Computed values

r²SCAN+rVV10 gives ZrO2:Gd,Ta (6.25 and 6.25 cat%, respectively) in the monoclinic P21/c phase (stress-free, one quasi-random Zr28Gd2Ta2O64 cell) a mean Z* of Gd of 4.03 e, a mean Z* of Zr of 5.31 e, a mean Z* of Ta of 6.33 e and a mean Z* of O of -2.65 e.
r²SCAN+rVV10 gives Gd-doped monoclinic HfO2 (P21/c) with Gd on 6.25% of cation sites and charge-compensating vacancies on 1.56% of O sites (clamped to the polar phase's (111) plane at -2% biaxial strain, in its own lowest orientation, one quasi-random Hf30Gd2O63 cell) (remark: the monoclinic phase is strongly distorted) a mean Z* of Gd of 3.97 e, a mean Z* of Hf of 5.14 e and a mean Z* of O of -2.57 e.